DFT results

ruthenium monoaluminide (Pm3̄m), unsupported 1.12-nm-thick nanosheet with (111) faces, made, thickness 13 atomic layers, two Al-terminated surfaces, plus an ordered top-side N adlayer, areal density 6.5 at./nm², T = 300 K, I ∥ [12̄1] by PBEsol on rescaled r²SCAN geometries (remark: not checked against measurements) -> ballistic conductance per width (Fermi level shifted by -0.2 eV) 11.0 G₀/nm, ballistic conductance per width (Fermi level shifted by -0.1 eV) 9.51 G₀/nm, ballistic conductance per width (Fermi level shifted by +0.1 eV) 7.50 G₀/nm, ballistic conductance per width (Fermi level shifted by +0.2 eV) 6.08 G₀/nm
ruthenium metal (P6₃/mmc), unsupported 0.85-nm-thick nanosheet with (0001) faces, made, 4-monolayer film, J ∥ [112̄0], 300 K by DFT-r2SCAN (remark: not checked against measurements) -> ballistic conductance per width (Fermi level shifted by -0.2 eV) 19.7 G₀/nm, ballistic conductance per width (Fermi level shifted by -0.1 eV) 19.5 G₀/nm, ballistic conductance per width (Fermi level shifted by +0.1 eV) 19.3 G₀/nm, ballistic conductance per width (Fermi level shifted by +0.2 eV) 17.5 G₀/nm
moly disilicide (I4/mmm), unsupported 0.78-nm-thick nanosheet with (001) faces, made, atomic layers: 6, termination: Si on Mo (both surfaces), as-cut outer layer spacing: 1.29 Å, adsorbate: F (ordered, top surface), coverage: 9.7 atoms/nm², temperature: 300 K, current direction: [010] by RPBE on rescaled r²SCAN geometries (remark: not checked against measurements) -> ballistic conductance per width (Fermi level shifted by -0.2 eV) 5.19 G₀/nm, ballistic conductance per width (Fermi level shifted by -0.1 eV) 5.18 G₀/nm, ballistic conductance per width (Fermi level shifted by +0.1 eV) 7.85 G₀/nm, ballistic conductance per width (Fermi level shifted by +0.2 eV) 5.81 G₀/nm
niobium monoarsenide (I4₁md), unsupported 0.69-nm-thick nanosheet with (100) faces, made, 4-monolayer film, J ∥ [010], 300 K by PBEsol on rescaled r²SCAN geometries (remark: not checked against measurements; a slightly lower magnetic state may exist) -> ballistic conductance per width (Fermi level shifted by -0.2 eV) 3.70 G₀/nm, ballistic conductance per width (Fermi level shifted by -0.1 eV) 4.51 G₀/nm, ballistic conductance per width (Fermi level shifted by +0.1 eV) 3.22 G₀/nm, ballistic conductance per width (Fermi level shifted by +0.2 eV) 3.23 G₀/nm
tungsten monocarbide (P6̄m2), unsupported 0.71-nm-thick nanosheet with (0001) faces, made, thickness 5 atomic layers, two W-terminated surfaces, T = 300 K, I ∥ [11̄00] by RPBE on rescaled r²SCAN geometries (remark: not checked against measurements) -> ballistic conductance per width (Fermi level shifted by -0.2 eV) 5.76 G₀/nm, ballistic conductance per width (Fermi level shifted by -0.1 eV) 5.40 G₀/nm, ballistic conductance per width (Fermi level shifted by +0.1 eV) 4.81 G₀/nm, ballistic conductance per width (Fermi level shifted by +0.2 eV) 4.53 G₀/nm
iridium (Fm3̄m), unsupported 0.68-nm-thick nanosheet with (110) faces, made, slab of 5 atomic layers, ordered O adlayer (9.5 atoms/nm²) on the top surface, 300 K, transport along [001] by DFT-r2SCAN (remark: not checked against measurements) -> ballistic conductance per width 6.00 G₀/nm, ballistic conductance per cross-sectional area 0.683 ×10¹⁵ S/m², ratio to the bulk's ballistic conductance per area 0.338, ratio to the bulk's conductivity (at the same constant relaxation time) 0.147
AlMo₃ (Pm3̄n), unsupported 0.19-nm-thick nanosheet with (100) faces, made, 1 atomic layer, both faces Al/Mo-terminated, 300 K, current along the less conductive in-plane <100> axis by PBEsol on rescaled r²SCAN geometries (remark: not checked against measurements; functionals differ widely on its moments; very sensitive to the Fermi level) -> ballistic conductance per width (Fermi level shifted by -0.2 eV) 1.89 G₀/nm, ballistic conductance per width (Fermi level shifted by -0.1 eV) 1.84 G₀/nm, ballistic conductance per width (Fermi level shifted by +0.1 eV) 4.85 G₀/nm, ballistic conductance per width (Fermi level shifted by +0.2 eV) 5.13 G₀/nm
tantalum mononitride (P6̄m2), unsupported 1.27-nm-thick nanosheet with (101̄0) faces, made, 10 atomic layers thick, inequivalent surfaces, Ta termination on top, current in the [12̄10] direction at 300 K by RPBE on rescaled r²SCAN geometries (remark: not checked against measurements; a slightly lower magnetic state may exist) -> ballistic conductance per width 8.39 G₀/nm, ballistic conductance per cross-sectional area 0.507 ×10¹⁵ S/m², ratio to the bulk's ballistic conductance per area 12.3, ratio to the bulk's conductivity (at the same constant relaxation time) 11.8
cobalt monoaluminide (Pm3̄m), unsupported 1.2-nm-thick nanosheet with (110) faces, made, 6-monolayer film, J ∥ [11̄0], 300 K by RPBE on rescaled PBEsol geometries (remark: not checked against measurements) -> ballistic conductance per width 6.46 G₀/nm, ballistic conductance per cross-sectional area 0.411 ×10¹⁵ S/m², ratio to the bulk's ballistic conductance per area 0.981, ratio to the bulk's conductivity (at the same constant relaxation time) 0.841
wolfram (Im3̄m), unsupported 3.01-nm-thick nanosheet with (100) faces, made, 19-monolayer film, J ∥ [011], 300 K by RPBE on rescaled r²SCAN geometries (remark: not checked against measurements) -> ballistic conductance per width 26.0 G₀/nm, ballistic conductance per cross-sectional area 0.663 ×10¹⁵ S/m², ratio to the bulk's ballistic conductance per area 0.809, ratio to the bulk's conductivity (at the same constant relaxation time) 0.429
dinickel silicide (Pnma), unsupported 0.7-nm-thick nanosheet with (001) faces, made, 12 atomic planes, Ni termination top and bottom, bulk-truncated d12(Ni–Si) = 0.64 Å, 300 K, I ∥ [010] by PBEsol on rescaled r²SCAN geometries (remark: not checked against measurements) -> ballistic conductance per width (Fermi level shifted by -0.2 eV) 5.91 G₀/nm, ballistic conductance per width (Fermi level shifted by -0.1 eV) 5.68 G₀/nm, ballistic conductance per width (Fermi level shifted by +0.1 eV) 6.24 G₀/nm, ballistic conductance per width (Fermi level shifted by +0.2 eV) 7.27 G₀/nm
molybdenum monophosphide (P6̄m2), unsupported 0.56-nm-thick nanosheet with (101̄0) faces, made, 4 atomic layers thick, inequivalent surfaces, P termination on top, current in the [0001] direction at 300 K by RPBE on rescaled r²SCAN geometries (remark: not checked against measurements) -> ballistic conductance per width (Fermi level shifted by -0.2 eV) 6.98 G₀/nm, ballistic conductance per width (Fermi level shifted by -0.1 eV) 5.78 G₀/nm, ballistic conductance per width (Fermi level shifted by +0.1 eV) 4.39 G₀/nm, ballistic conductance per width (Fermi level shifted by +0.2 eV) 4.78 G₀/nm
scandium trialuminide (Pm3̄m), unsupported 4.01-nm-thick nanosheet with (111) faces, made, 17-monolayer film, J ∥ [12̄1], 300 K by RPBE on rescaled r²SCAN geometries (remark: not checked against measurements) -> ballistic conductance per width 20.9 G₀/nm, ballistic conductance per cross-sectional area 0.399 ×10¹⁵ S/m², ratio to the bulk's ballistic conductance per area 0.718, ratio to the bulk's conductivity (at the same constant relaxation time) 0.521
nickel monoaluminide (Pm3̄m), unsupported 1.21-nm-thick nanosheet with (110) faces, made, slab of 6 atomic layers, ordered H adlayer (8.6 atoms/nm²) on the top surface, 300 K, transport along [11̄0] by PBEsol on rescaled r²SCAN geometries (remark: not checked against measurements) -> ballistic conductance per width 11.7 G₀/nm, ballistic conductance per cross-sectional area 0.744 ×10¹⁵ S/m², ratio to the bulk's ballistic conductance per area 0.721, ratio to the bulk's conductivity (at the same constant relaxation time) 0.579, ratio to the clean film's ballistic conductance (along the same crystal direction) 0.836
cobalt disilicide (Fm3̄m), unsupported 0.61-nm-thick nanosheet with (111) faces, made, 6 atomic planes, Si termination top and bottom, bulk-truncated d12(Si–Co) = 0.77 Å, 300 K, I ∥ [12̄1] by RPBE on rescaled r²SCAN geometries (remark: not checked against measurements) -> ballistic conductance per width 8.09 G₀/nm, ballistic conductance per cross-sectional area 1.01 ×10¹⁵ S/m², ratio to the bulk's ballistic conductance per area 1.26, ratio to the bulk's conductivity (at the same constant relaxation time) 1.06
tantalum monophosphide (I4₁md), unsupported 0.66-nm-thick nanosheet with (100) faces, made, 4-monolayer film, J ∥ [010], 300 K by DFT-r2SCAN (remark: not checked against measurements) -> ballistic conductance per width 2.81 G₀/nm, ballistic conductance per cross-sectional area 0.327 ×10¹⁵ S/m², ratio to the bulk's ballistic conductance per area 6.41, ratio to the bulk's conductivity (at the same constant relaxation time) 3.10